Compound; Symmetry; Method; Cell volume per atom [Å3/atom]
LuScTi4Ni8Pd10; P4mm; r2SCAN meta-GGA; 13.7